PuCrBa₂O₆ (space group Fm3̄m, no. 225) / r2SCAN+U / electrons per atom (filled shells, Pu 5f): 4.7 / band centre from the valence band top (filled shells, Pu 5f): -2.21 eV / electrons per atom (filled shells, O 2p): 4.9 / band centre from the valence band top (filled shells, O 2p): -2.69 eV
Pd₁₄VMg (space group P4/mmm, no. 123) / r²SCAN / electrons per atom (filled shells, V 3d): 3.6 / band centre from the Fermi level (filled shells, V 3d): -2.05 eV / electrons per atom (filled shells, Pd 4d): 9.3 / band centre from the Fermi level (filled shells, Pd 4d): -2.65 eV
C₂₀H₃₂Ag₂N₆O₆P₂ (space group P1̄, no. 2) / r2SCAN+rVV10 / electrons per atom (filled shells, Ag 4d): 9.8 / band centre from the valence band top (filled shells, Ag 4d): -2.62 eV / electrons per atom (filled shells, C 2p): 2.8 / band centre from the valence band top (filled shells, C 2p): -5.91 eV / electrons per atom (filled shells, P 3p): 2.9 / band centre from the valence band top (filled shells, P 3p): -3.86 eV
Pt₇GaGe₂Bi₂ (space group I4/mmm, no. 139) / r²SCAN / electrons per atom (filled shells, Pt 5d): 9.0 / band centre from the Fermi level (filled shells, Pt 5d): -3.25 eV / electrons per atom (filled shells, Ga 4s): 1.2 / band centre from the Fermi level (filled shells, Ga 4s): -6.95 eV / electrons per atom (filled shells, Ga 4p): 2.2 / band centre from the Fermi level (filled shells, Ga 4p): -4.55 eV
GeAs₂O₇ (space group P1̄, no. 2) / r²SCAN / electrons per atom (filled shells, Ge 4s): 0.6 / band centre from the valence band top (filled shells, Ge 4s): -8.64 eV / electrons per atom (filled shells, Ge 4p): 1.0 / band centre from the valence band top (filled shells, Ge 4p): -5.52 eV / electrons per atom (filled shells, As 4s): 0.5 / band centre from the valence band top (filled shells, As 4s): -9.13 eV
GaCu₃Pd₁₂ (space group P4/mmm, no. 123) / r²SCAN / electrons per atom (filled shells, Pd 4d): 9.3 / band centre from the Fermi level (filled shells, Pd 4d): -2.69 eV / electrons per atom (filled shells, Cu 3d): 9.8 / band centre from the Fermi level (filled shells, Cu 3d): -2.11 eV / electrons per atom (filled shells, Ga 4s): 1.2 / band centre from the Fermi level (filled shells, Ga 4s): -6.90 eV
TiCs₂O₂S (space group Cmcm, no. 63) / r²SCAN / electrons per atom (filled shells, S 3p): 5.1 / band centre from the valence band top (filled shells, S 3p): -0.90 eV
Nb4Co5Bi5 (space group I-4) / r²SCAN / electrons per atom (filled shells, Nb 4d): 4.3 / band centre from the valence band top (filled shells, Nb 4d): -2.10 eV / electrons per atom (filled shells, Co 3d): 8.0 / band centre from the valence band top (filled shells, Co 3d): -1.43 eV / electrons per atom (filled shells, Bi 6s): 1.6 / band centre from the valence band top (filled shells, Bi 6s): -11.30 eV